{"formula": "α-cristobalite SiO2(101) with 4.9 single silanols per nm²", "case": "gain peak (mostly the antisymmetric N-C stretch of CH3 bonded to N) in the infrared difference spectrum (after less before, reacting groups only, field normal to the surface, 20 cm-1 line width) of the step O-Mo(NMe2)3* → O-MoH(NMe2)2* + MeN=CH2 (earlier: Mo(NMe2)4 binds at O-H and loses NMe2 as HNMe2), 1.6 nm² cell", "xc": "r2SCAN+rVV10", "remark": "not checked against measurements; the product may have lower forms", "infrared intensity gained (per cell, as that of one line of the same height) [km/mol]": 15}
{"formula": "H/Si(111) (H-capped everywhere but the reacting site)", "case": "gain peak (mostly the Si-H stretch of SiH bonded to three Si) in the infrared difference spectrum (after less before, reacting groups only, field normal to the surface, 20 cm-1 line width) of the step GeH4(g) → GeH3* + H* (at two neighbouring top atoms (bare Si and bare Si)), in-plane cell area of 1.2 nm²", "xc": "r2SCAN+rVV10", "remark": "not checked against measurements; the product may have lower forms", "infrared intensity gained (per cell, as that of one line of the same height) [km/mol]": 13}
{"formula": "OH-terminated amorphous Al2O3 (7.2 OH nm⁻²)", "case": "gain peak (mostly the O-H stretch of hydrogen-bonded OH bonded to two Al) in the infrared difference spectrum (after less before, reacting groups only, field normal to the surface, 20 cm-1 line width) of the step O-H* + HfCl4 → O-HfCl3* + HCl, in-plane cell area of 1.1 nm²", "xc": "r2SCAN+rVV10", "remark": "not checked against measurements; one small patch, and a learned potential made the glass; other bonds also changed, which the equation doesn't show; the product may have lower forms", "infrared intensity gained (per cell, as that of one line of the same height) [km/mol]": 68}
{"formula": "pristine Ir(111)", "case": "gain peak (mostly the symmetric N-H stretch of NH2 bonded to two Ir) in the infrared difference spectrum (after less before, reacting groups only, field normal to the surface, 20 cm-1 line width) of the step N2H4 → NH2* + NH2* (N2H4 dissociates at its N-N bond), in-plane cell area of 1.0 nm²", "xc": "r2SCAN+rVV10", "remark": "not checked against measurements; the product may have lower forms", "infrared intensity gained (per cell, as that of one line of the same height) [km/mol]": 1.1}